* tetragonal BaPd2GaSn (P4/nmm): r2SCAN resistivity–mean free path product along the worst axis 28.5 ×10⁻¹⁶ Ω m²
* tetragonal Ti3Ni2Pd (P4/mmm): r2SCAN resistivity–mean free path product along the worst axis 76.3 ×10⁻¹⁶ Ω m²
* CaLa5Ga6 (Cmmm): r2SCAN resistivity–mean free path product along the worst axis 29.1 ×10⁻¹⁶ Ω m²
* hexagonal MgPdP (P-62m): r2SCAN resistivity–mean free path product along the worst axis 17.9 ×10⁻¹⁶ Ω m²
* tetragonal dihafnium nitride (Hf2N) (I4_1/amd): r2SCAN resistivity–mean free path product along the worst axis 17.4 ×10⁻¹⁶ Ω m²
* rhombohedral Hf2Rh3Sn2 (R3m): r2SCAN resistivity–mean free path product along the worst axis 39.8 ×10⁻¹⁶ Ω m², spin polarisation of the current 100 %
* Sr2Pd3AuAs4 (P-4m2): r2SCAN resistivity–mean free path product along the worst axis 38.1 ×10⁻¹⁶ Ω m²
* Nb2TeSe8 (I422): r2SCAN+rVV10 resistivity–mean free path product along the worst axis 948 ×10⁻¹⁶ Ω m²
* La2In2Sn (Cmcm): r2SCAN resistivity–mean free path product along the worst axis 90.9 ×10⁻¹⁶ Ω m², spin polarisation of the current 17 %
* tetragonal La2ScIr4As3 (P-4m2): r2SCAN resistivity–mean free path product along the worst axis 38.6 ×10⁻¹⁶ Ω m²
* orthorhombic La2Cu3Zn2 (Cmcm): r2SCAN resistivity–mean free path product along the worst axis 19.9 ×10⁻¹⁶ Ω m²
* Mg2TiAl5 (I4/mmm): r2SCAN resistivity–mean free path product along the worst axis 17.0 ×10⁻¹⁶ Ω m²
* Ti8In2C3N3 (P-3m1): r2SCAN resistivity–mean free path product along the worst axis 59.3 ×10⁻¹⁶ Ω m²
* Zr2RuGa3 (P63/mmc): r2SCAN resistivity–mean free path product along the worst axis 32.1 ×10⁻¹⁶ Ω m², spin polarisation of the current 23 %
* Ba3Ag2In3 (C2/m): r2SCAN resistivity–mean free path product along the worst axis 46.8 ×10⁻¹⁶ Ω m²
* Ni2N (P4/mmm): r2SCAN resistivity–mean free path product along the worst axis 10.5 ×10⁻¹⁶ Ω m²
* rhombohedral Eu3Pd2 (R-3): r2SCAN resistivity–mean free path product along the worst axis 38.4 ×10⁻¹⁶ Ω m², spin polarisation of the current -30 %
* trigonal NpPtPH (P3m1): r2SCAN resistivity–mean free path product along the worst axis 28.5 ×10⁻¹⁶ Ω m², spin polarisation of the current -14 %
* orthorhombic MgIn14Bi (Amm2): r2SCAN resistivity–mean free path product along the worst axis 17.4 ×10⁻¹⁶ Ω m²
* hexagonal NdCrGe3 (P6_3/mmc): r2SCAN resistivity–mean free path product along the worst axis 110 ×10⁻¹⁶ Ω m²
* monoclinic Y3Zn3Al (C2/m): r2SCAN resistivity–mean free path product along the worst axis 28.6 ×10⁻¹⁶ Ω m²
* tetragonal Mg2Pd2CuZn5 (P4/mbm): r2SCAN resistivity–mean free path product along the worst axis 14.1 ×10⁻¹⁶ Ω m²
* LaAu4In3 (R-3m): r2SCAN resistivity–mean free path product along the worst axis 24.1 ×10⁻¹⁶ Ω m²
* orthorhombic Tb3Os (Pnma): r2SCAN resistivity–mean free path product along the worst axis 34.8 ×10⁻¹⁶ Ω m²
* monoclinic Sc6Ge2SiTe3 (C2/m): r2SCAN resistivity–mean free path product along the worst axis 65.1 ×10⁻¹⁶ Ω m²
* orthorhombic MgRuSi (Pnma): r2SCAN resistivity–mean free path product along the worst axis 22.7 ×10⁻¹⁶ Ω m²
* orthorhombic Co3Ir (Pmm2): r2SCAN resistivity–mean free path product along the worst axis 10.6 ×10⁻¹⁶ Ω m², spin polarisation of the current 32 %
* LaAuZn (P-6m2): r2SCAN resistivity–mean free path product along the worst axis 15.3 ×10⁻¹⁶ Ω m²
* orthorhombic La2PtZn (Amm2): r2SCAN resistivity–mean free path product along the worst axis 21.1 ×10⁻¹⁶ Ω m²
* tetragonal Rh2HfGa (P4/mmm): r2SCAN resistivity–mean free path product along the worst axis 30.0 ×10⁻¹⁶ Ω m²
* hexagonal CuAl (P6/mmm): r2SCAN resistivity–mean free path product along the worst axis 13.4 ×10⁻¹⁶ Ω m²
* trigonal Y3Bi2As (P-3m1): r2SCAN+rVV10 resistivity–mean free path product along the worst axis 67.4 ×10⁻¹⁶ Ω m²